crystal, space group, case, functional, remark, result
Rb5CuSb2, R-3m, -, LC-ωPBE, -, computed widest gap near the Fermi level 5.696 eV; computed gap between filled and empty levels 5.696 eV
V8N (100), P4_2/mnm, film thickness 4.3 Å, PBEsol, -, work function 4.65 eV
SnClBr, Pnma, "neutral interstitial Cl (Cl_i), 24-atom simulation cell", HSE06, -, computed gap between filled and empty levels 0.000 eV
BaVRuO6 (11-20), P312, film thickness 7.7 Å, HSE12, not the ground state, ionization potential 6.71 eV
VW2Ge3Si3 (110), I4mm, film thickness 9.1 Å, WC, -, work function 4.22 eV
In2S3, -, "Br substituting for S (site 3 of 3) in a sheet, 1 in 12", HSE12, -, computed widest gap near the Fermi level 2.676 eV; computed gap between filled and empty levels 0.000 eV
HfSbS4, C2/m, "isolated sheet, layer number N = 1", HSE06+D3(BJ), -, computed band gap 0.00 eV
IrCo14Pt, P4/mmm, "neutral Co vacancy (V_Co) (site 2 of 5), supercell size: 32 atoms, reference: pure elements", PBEsol, -, formation energy 2.08 eV
NiSnBi, -, "slab cut parallel to the (11-20) plane, roughly 8 angstroms thick, using the ordered phase's crystallographic axes, outermost tin atoms replaced by lead", r2SCAN, -, work function 4.18 eV
AgGeSiP3 (010), Cm, film thickness 7.5 Å, r2SCAN, -, mean distance to the nearest neighbour 2.284 Å; distance between the film's outermost nuclei 6.718 Å; shortest distance between two atoms 2.192 Å
WPO5, C2/c, -, r²SCAN-L, -, density of states within about 0.4 eV of the Fermi level 0.417 states/eV per atom
FrAlPo2 (100), C2/c, film thickness 11.2 Å, HSE12, -, computed smallest direct gap 2.166 eV
MoRu2, P6_3/mmc, -, PBEsol, -, volume 14.0 Å³/atom
Ca8Rh (111), Fm-3m, film thickness 19.1 Å, LDA, doubtful: it includes the strain energy of another functional's geometry, surface energy 0.42 J/m2
Fe2Nb2O7 (010), C2/m, film thickness 4.0 Å, HSEsol, doubtful: this k-mesh is coarse for a metal, electron affinity 3.59 eV
Sc5Al3N8, P4mm, -, PET-OMat-S (machine-learned potential), -, formation energy -1.60 eV/atom
SnSi3Se8, C2, -, MACE-MPA-0 (machine-learned potential), -, shear modulus (Hill average) 12.00 GPa; Young's modulus (Hill average) 29.83 GPa; highest zone-centre vibration of the computed cell 392.3 cm⁻¹; Poisson's ratio (Hill average) 0.243; longitudinal speed of sound in a polycrystal 2.977 km/s; transverse speed of sound in a polycrystal 1.734 km/s
B3 zinc(II) oxide, -, "Pd atom occupying a Zn lattice site (Pd_Zn), site fraction 1/16", r2SCAN, doubtful: the cell's symmetry or starting geometry may have kept it from a lower structure, computed gap between filled and empty levels 0.000 eV
HgZn2S3 (110), Cmc2_1, film thickness 7.6 Å, PET-OMAD-S (machine-learned potential), -, surface energy 0.33 J/m2
Mg2PbSe2Te, Cmc2_1, -, r2SCAN, -, bulk modulus 38 GPa
CoNiAl6, R3m, -, r2SCAN, -, volume 14.4 Å³/atom
Th2Al2C3 (010), Pnnm, film thickness 17.3 Å, r²SCAN+SOC, -, density of states within about 0.2 eV of the Fermi level 0.187 states/eV per atom
Ca2GeP2 (100), Cmc2_1, film thickness 3.8 Å, MACE-MPA-0 (machine-learned potential), -, surface energy 0.58 J/m2
Rb2PdO2, Immm, "N atom occupying an O lattice site (N_O), site fraction 1/14", HSE06, -, substitution energy 3.72 eV
Ca2Ni4Al3Ga, C222, -, PBEsol, -, volume 16.2 Å³/atom
BaCd2, Imma, "Rb atom occupying a Ba lattice site (Rb_Ba), site fraction 1/8", HSE06, -, density of states within about 0.4 eV of the Fermi level 0.648 states/eV per atom
6H-Ba4Ta2O9, P6_3/m, -, r²SCAN+rVV10, -, formation energy -3.28 eV/atom
TaMo8 (100), I4/mmm, film thickness 9.4 Å, PBEsol, doubtful, density of states within about 0.2 eV of the Fermi level 1.008 states/eV per atom
macedonite (lead titanium oxide), -, -, DD-RSH-CAM, -, computed widest gap near the Fermi level 4.044 eV; computed gap between filled and empty levels 4.044 eV
CaAu5Ge2, Immm, -, r2SCAN, -, formation energy -0.27 eV/atom
KCoCl3, -, "slab cut parallel to the (10-10) plane, roughly 12 angstroms thick, using the ordered phase's crystallographic axes, outermost potassium atoms replaced by cesium", r2SCAN, -, magnetic moment 0.60 μB/atom
ZrPd5Ga, P4/mmm, "neutral Zr vacancy (V_Zr), 28-atom simulation cell", optPBE-vdW, -, density of states within about 0.4 eV of the Fermi level 0.514 states/eV per atom